Si(100)-(2×1), with one OH and one H on each dimer, and every OH on the same side of the row, band of the symmetric C-H stretch of CH3 bonded to N (3 modes per cell) at the reacting site after the step O-H* + Hf(NEtMe)4 → O-Hf(NEtMe)3* + HNEtMe, 1.2 nm² cell by rev-vdW-DF2 (remark: the product may have lower forms) → intensity-weighted average harmonic wavenumber 2861 cm-1
reaction Rh(acac)(cod)* → Rh(CH3C(O)CHC(CH2)O)(cod)* + H* on Rh(111) precovered with 1.3 acac per nm², 1.57 nm² cell, acac: acetylacetonate, cod: 1,5-cyclooctadiene by r2SCAN+rVV10//rev-vdW-DF2 (remark: the same calculation in rev-vdW-DF2 missed its lab check on clean surfaces' barriers; the slab's lower magnetic state isn't used) → activation barrier relative to the adsorbed reactant 0.47 eV, TS energy shift, covered minus clean surface, gas-referenced 0.41 eV
two H trapped at one O vacancy in amorphous In–Ga–Zn–O with an In:Ga:Zn cation ratio of 1:2:1 by DD-PBE0 (remark: a learned potential made the glass; not checked against measurements) → standard deviation over sites of the reaction energy per H for filling the vacancy from H2 gas, charge state 0 empty and 0 filled, Fermi level at the CBM 0.13 eV, standard deviation over sites of the reaction energy per H for filling the vacancy from H2 gas, charge state +2 empty and 0 filled, Fermi level at the CBM 0.27 eV
electron-impact dissociative attachment of RuOF2 gas forming RuF2 and O⁻ by B2GP-PLYP-D3(BJ)//ωB97X-D3(BJ) (remark: not checked against measurements) → thermodynamic energy threshold E_thr at 0 K 3.06 eV
reaction NH2* + NH* → NH3* + N* on N-terminated ε-TaN(10-11) by r2SCAN+rVV10//rev-vdW-DF2 (remark: the same calculation in rev-vdW-DF2 missed its lab check) → transition-state energy relative to the separately adsorbed reactants 1.53 eV
gaseous Mg(NCO)2 by PBE0-D3(BJ) → molecular dipole moment 0.00 D, E_HOMO -8.35 eV, computed HOMO/LUMO gap, ΔEH-L 6.67 eV, ZPE correction to the electronic energy 70.8 kJ mol⁻¹, S⦵(298 K) 342 J/(mol K), strongest infrared absorption peak, harmonic wavenumber 2352 cm-1
AlH(N(CH3)3) adsorbed on Cu(111) by r2SCAN+rVV10//rev-vdW-DF2 (remark: the same calculation in rev-vdW-DF2 missed its lab check; some starts fell apart, so it may be short-lived) → formation energy (reference phases: Al(s), CH4(g), NH3(g), H2(g)) 1.46 eV
surface reaction CHNH* → HCN* + H* on the Si-terminated MnP-type RhSi(011) surface (axes b < a < c) by optB88-vdW//rev-vdW-DF2 (remark: the same calculation in rev-vdW-DF2 missed its lab check) → activation barrier relative to the adsorbed reactant 1.46 eV
gas-phase dissociative electron attachment e⁻ + MoCpMe → MoMe⁻ + Cp by CCSD(T)//ωB97X-D3(BJ) (remark: not checked against measurements; some of this molecule's thresholds have a large triples correction) → thermodynamic energy threshold E_thr at 0 K 2.85 eV
Al substituting for Co at the coincidence interface of Si-terminated CoSi2(111) with Ti(0001), 1 solute per 0.86 nm², 7:12 surface unit cell match, twist angle 10.9°, Ti strain -2.2% and -2.2% by r2SCAN (remark: not checked against measurements; an idealized interface, with no sites tried inside the Ti; the partner has distorted; the fracture surfaces are metastable; the host has moments that may be an artifact; the interface was relaxed in a higher electronic state; the conductor would break within itself first) → free-surface segregation energy from a substitutional site in bulk CoSi2 (negative if bound) (solute on the Ti fracture surface) -2.08 eV
bare Pt(111) surface relative to amorphous SiO2 with 4.1 OH nm⁻², initial uptake of bis(ethylbenzene)molybdenum with no inhibitor, p_precursor = 10 Pa by transition-state theory on r2SCAN+rVV10 (no better than guessing on published processes) (remark: this method missed its lab check on sticking probabilities; first steps on ideal surfaces, not a film's selectivity; one patch of a glass that a learned potential made; the limits are for a further step that takes 1 s or no time; the slab has a lower form; this approach missed its lab check on selectivity; uptake on Pt(111) may be too high; uptake on SiO2 is rough) → lower bound on log10 of the ratio of uptake rates, Pt(111) to SiO2, at 150 °C 5.9, lower bound on log10 of the ratio of uptake rates, Pt(111) to SiO2, at 250 °C 5.9, lower bound on log10 of the ratio of uptake rates, Pt(111) to SiO2, at 350 °C 5.9, log10(uptake rate on Pt(111) / uptake rate on SiO2) at 150 °C, upper limit 7.4, log10(uptake rate on Pt(111) / uptake rate on SiO2) at 250 °C, upper limit 9.7, log10(uptake rate on Pt(111) / uptake rate on SiO2) at 350 °C, upper limit 11.3
gas-phase dissociation AlH2(vinyl)⁻ → AlH2 + C2H3⁻ by ωB97M-V//ωB97X-D3(BJ) (remark: not checked against measurements) → E_diss at 0 K 3.47 eV
gaseous Fe(C6H6), name: (benzene)iron by CCSD(T)//ωB97X-D3(BJ) (remark: not checked against measurements; a structure keeps a stray imaginary mode) → first adiabatic ionization energy 6.01 eV
monoclinic HfO2 in P21/c, Nb on Hf's site, net spin 1 μB at charge 0 and 2 μB at charge -1 by r2SCAN (remark: the host also self-traps holes; such energies were too low in their lab check) → vertical PL energy, valence band hole captured by the defect at q = -1 2.93 eV, E_abs for hole photoemission to the valence band from q = 0 (vertical) 4.52 eV
alpha-cristobalite SiO2 (101) surface carrying 4.9 × 10¹⁴ single silanols/cm², band of the wag of NH2 bonded to Hf (mixed with the Hf-N stretch of NH2 bonded to Hf; one mode per cell) at the reacting site after the step O-HfCl3* + NH3 → O-HfCl2(NH2)* + HCl (earlier: HfCl4 binds at O-H and loses Cl as HCl), in-plane cell area of 1.6 nm² by PBEsol (remark: such values missed their lab check in r2SCAN+rVV10; the product may have lower forms; less sure, as it couples to atoms that were held) → harmonic frequency 532 cm-1
aq. reaction producing SiH3(NH2) + SiF2(OH)2 from HF + SiF(OH)2(NHSiH3), undissociated species, c = 1 mol/L, pure H2O as implicit solvent only by ωB97M-V/C-PCM//B3LYP-D4 (remark: checked against only a few measurements) → ΔrG(25 °C) -66.2 kJ mol⁻¹
initially clean (0001) facet of α-phase Al2O3 with HBr adsorbed to a surface density of 10.2 × 10¹⁴ molecules/cm², surface area of 1.37 nm² per cell by r2SCAN+rVV10 (remark: a rebuilt layer, which a real surface needn't reach; from a provisional projection) → bond-averaged ICOHP before surface treatment for the retained back bonds to oxygen of a raised surface aluminum atom binding 1 added Br -6.94 eV, ⟨ICOHP⟩ of intact Al–O back bonds after modification (lifted surface Al carrying 1 added Br) -5.01 eV
(100) facet of CoSi, Co/Si-terminated, with adsorbed CH3C, in-plane cell area 1.17 nm² by rev-vdW-DF2 (remark: the surface itself rearranges; lies above a mixture of thinner and denser layers in rev-vdW-DF2) → work function Φ at 9.4 nm⁻² 3.69 eV, layer-averaged Bader charge of the adsorbates at a surface density of 9.4 nm⁻² -1.26 e
monoclinic (P21/c) HfO2 with Pb on 3.12% of the cation sites and compensating vacancies on 1.56% of the O sites, stress-free, one quasi-random Hf31PbO63 cell by LDA (remark: not checked against measurements) → pseudocubic short-axis length 5.042 Å, intermediate-length cell edge in the pseudocubic setting 5.161 Å, max(apc, bpc, cpc) 5.214 Å
TiN(111)/o-Hf0.5Zr0.5O2/TiN(111) heterostructure with extra O at an areal density of 5.6 nm⁻², Ti atom (bonded to 3 N at 2.06 to 2.14 Å, 1 C at 2.08 Å and 2 O at 2.14 to 2.23 Å; bonded to the added C; in the electrode's outer plane that the polarization points towards) at interstitial C (1.4 Å outside the electrode's outer plane that the polarization points towards) in a stack by r2SCAN ΔSCF (remark: atoms' shifts narrowly missed their lab check; one small model of the interface; the oxide has a head-to-head domain wall; includes a wider rearrangement of the stack) → change in the same atom's Ti 2p binding energy on introducing the defect -0.08 eV
free-standing Hf0.5Zr0.5O2 slab (parent phase: polar orthorhombic Pca21, orientation: (111), cation layers: 5), polar axis c, Hf and Zr in alternate planes, at -3% biaxial strain, with 1 × (OH⁻ added on the positive face and H⁺ added on the negative face) per 43 Å² cell by r2SCAN+rVV10 (remark: not checked against measurements) → surface energy γ (mean of both faces, relative to the equally strained crystal and free H2O at 0 K) 1.03 J/m2, energy relative to the bulk monoclinic (P21/c) phase without strain and free H2O at 0 K 395.7 meV per cation, excess energy of the equally strained parent bulk over the zero-strain bulk monoclinic polymorph (P21/c) 121.1 meV per cation
reactant complex of the gas-phase ligand exchange TiCpCl3 + BH3 → TiHCpCl2 + BH2Cl, spin singlet by ωB97X-D3(BJ) → d(Ti–Cl) for the bond broken by the reaction 2.27 Å, Ti-Cl Mayer bond order (bond broken by the reaction) 0.91, d(B–H) for the bond broken by the reaction 1.20 Å, B-H Mayer bond order (bond broken by the reaction) 0.96, r(Ti–H) for the bond made in the reaction 3.24 Å, MBO of the Ti–H bond that forms in the reaction 0.00
Pt (platinum) in Fm-3m, Bi_Pt at the unstable stacking fault along the 1/6[11-2] slip path on (111) by r2SCAN (remark: not checked against measurements) → segregation energy at the site closest to the fault plane (negative = bound) -0.356 eV, Δγ per 1% of sites (dilute random solution estimate) -16.8 mJ/m²
reaction Ir(MeCp)(cod)* + O* → Ir(cyclo[C(CH2)CHCHCHCH])(cod)* + OH* on Ir(211), cod: 1,5-cyclooctadiene by rev-vdW-DF2 → TS C···H distance (bond cleavage) 1.42 Å, H-O bond length in the transition state (forming bond) 1.16 Å, magnitude of the imaginary frequency at the transition state in the rigid-slab approximation 1278 cm-1, net adsorbate charge at the transition state from Bader analysis -0.67 e, change in forward activation energy on including zero-point energy -0.12 eV